Computed values

compound & symmetry & case & functional & remark & result \\
\hline
HfCp(NMe2)3 adsorbed on α-cristobalite SiO2(101) with 4.9 Si-CH3 per nm² & - & undissociated, 0.61 molecules/nm² & r2SCAN+rVV10 & - & surface deformation energy 0.05 eV; deformation energy of the adsorbate 0.02 eV; adsorbate-slab interaction energy, excluding deformation energies -0.69 eV; E$_c$^nl contribution to E$_{ads}$ -0.52 eV \\
Lu$_6$Ni$_2$Ga & #71 & structure optimized with r2SCAN, axes chosen so that c > b > a & PBEsol + Boltzmann transport with a constant mean free path & the same calculation in r2SCAN missed its lab check & single-band carrier concentration at 295 K from the absolute value of the mean R$_H$ 2.06 ×10²² cm⁻³; carrier Hall mobility normalised to a mean free path of 1 nm at 295 K 0.991 cm2/V·s \\
isolated neutral He–Sn atom pair & - & lowest electronic state found, relative to the separated-atom limit & scalar-relativistic ωB97M-V & not checked against measurements & two-body interaction energy at 0.35 Å separation 604.3 eV; two-body interaction energy at 0.4 Å separation 427.6 eV; two-body interaction energy at 0.45 Å separation 311.1 eV; two-body interaction energy at 0.5 Å separation 232.6 eV; two-body interaction energy at 0.6 Å separation 139.0 eV; two-body interaction energy at 0.7 Å separation 87.56 eV \\
YBi$_2$Cu$_2$O$_4$Se$_2$ & #139 & crystal structure from r2SCAN & PBEsol & - & G/A (ballistic) across (001) 0.0358 ×10¹⁵ S/m²; G/A (ballistic) across (100) 0.212 ×10¹⁵ S/m²; G/A (ballistic) across (110) 0.201 ×10¹⁵ S/m²; G/A (ballistic) across (101) 0.210 ×10¹⁵ S/m²; G/A (ballistic) across (111) 0.200 ×10¹⁵ S/m² \\
HfO2/SiO2 on Si(001) & - & O vacancy (charge 0; 2.2 Å into the amorphous SiO2 from the Si/SiO2 interface at the channel's upper face; nearest its centre are Si at 1.2 Å, Si at 1.4 Å and O at 2.2 Å) in a stack & PBEsol on HSE06 geometries & atoms' shifts narrowly missed their lab check; one small model of the interface & defect-induced initial-state ΔE$_B$(O 1s) for one atom at a distance of 3.9 Å from the defect center 0.00 eV \\
Ir(CH$_2$CHCH$_2$)(CO)$_3$* → Ir(CH$_2$CCH$_2$)(CO)$_3$* + H* on Ir(111) & - & - & harmonic transition-state theory on rev-vdW-DF2 & this method missed its lab check on barriers; the barrier may be far too high, as the path may not begin at the reactant's lowest pose; it probably has a faster way to split & lg(k$_{rev}$/s⁻¹) at 300 °C, site-normalised, unit coverages 6.0; log10 of the reactive sticking probability at 300 °C 0.0 \\
gas-phase reaction Ir(EtCp)(chd) + H2 → IrH(chd) + EtCpH & - & chd: 1,3-cyclohexadiene & r2SCAN-D4//PBE0-D3(BJ) & not checked against measurements; the saddle lies below the separated products; oxidative addition wasn't searched & ΔH^‡ at 298 K for one step, referenced to isolated reactants 132.5 kJ/mol \\
Ruddlesden-Popper Sr2HfO4 & - & stress-free, space group P42/ncm & r2SCAN+rVV10 & not checked against measurements & effective number of nearest neighbors around Hf 6; Δr$_{max}$(Hf) from the ideal site 0.00 Å; Δr$_{max}$(O) from the ideal site 0.38 Å \\
the gas-phase abstraction AlCl3 + SiCl3 → AlCl2 + SiCl4 & - & - & PBE0-D3(BJ)//ωB97X-D3(BJ) & the same calculation in ωB97M-V missed its lab check on activation energies; the saddle lies below the separated products & H(TS) − H(separated reactants) at 298 K on the doublet (S = 1/2) surface 22.8 kJ/mol \\
amorphous GaZnO_x (Ga/Zn = 1/2) & - & O atom (bonded to 1 Ga and 2 Zn; 2.93 Å from the defect) at interstitial H (charge -1; as a hydroxyl; nearest metals Zn at 2.5 Å, Zn at 2.7 Å, Zn at 2.8 Å, Ga at 2.9 Å and Ga at 3.0 Å) & r2SCAN & not checked against measurements; a learned potential made the glass; it may ionize in a larger cell; metals trap two of the electrons, and in HSE06 such forms are almost never as stable as charge +1; without the cell's charged background, about 0.2 eV higher per unit of positive charge; with the core hole its sign may differ & initial-state oxygen 1s core-electron binding energy minus its mean value in the film without defects -0.43 eV; initial-state contribution to the O 1s binding energy shift, referenced to the same atom with no defect present -0.04 eV \\
Al & #225 & fully relaxed (110)[001] shear deformation & r2SCAN & this method missed its lab check; in r2SCAN an instability sets in before the peak & ideal shear strength (ISS) taken as the first peak in true stress 10.3 GPa; ratio of ideal shear strength to shear modulus 0.212 \\
AlCl3 adsorbed on fluorinated hexagonal La2O3(0001), with 15.0 F per nm² & - & undissociated, 0.83 molecules/nm² & HSE06-D3//r2SCAN+rVV10 & not checked against measurements; one of several forms of this termination; counts from the monomer, though the vapour can be largely dimers; the surface is metastable, as it has a lower form; a bond of the surface opens & adsorption energy E$_{ads}$ (negative = exothermic) -2.66 eV \\
corundum (Al$_2$O$_3$) & - & F substituting for O complexed with C substituting for Al, charge 0, atom: O with 1 C at 1.52 Å and 3 Al at 1.95 to 2.10 Å, 1.5 Å from the defect & r2SCAN & - & ground-state Bader charge of O -1.40 e; Δq$_{Bader}$(O) relative to the pristine bulk 0.27 e \\
gaseous SiHBrI2 & - & name: bromodiiodosilane & CCSD(T)//ωB97X-D3(BJ) & - & first vertical ionization energy 9.65 eV \\
Sc atom dissolved interstitially in amorphous Si$_3$N$_4$ & - & q = +1, E$_F$ = E$_g$/2 above the VBM, average of the lowest-energy sites of all cells & r2SCAN+rVV10 on r2SCAN geometries & not checked against measurements; a learned potential made the glass; the guest binds to a flaw of the glass in some cells; the glass settled further in some cells & solution energy referenced to bulk Sc -2.12 eV; solution energy referenced to the isolated Sc atom -6.32 eV \\
hydroxylated monoclinic HfO2(-111), with 2.3 terminal OH and 2.3 bridging OH per nm² & - & reaction (O)2HfCl2* + H2O → (O)2HfCl(OH)* + HCl (co-reactant's ligand exchange; following O-H* + HfCl4 → O-HfCl3* + HCl and then O-H* + O-HfCl3* → (O)2HfCl2* + HCl; the grafted Hf is bonded to two O of the surface), 1.31 nm² cell & r2SCAN+rVV10 & this method missed its lab check on barriers; a higher saddle may lie on the way; the products lie above the transition state; the reference surface relaxed to a lower form; the saddle covers only part of the step & E$_a$ from the adsorbed state 1.46 eV; transition state energy with respect to the isolated reactants -0.13 eV; overall energy barrier including desorption (largest rise from any state to a later one) 2.04 eV \\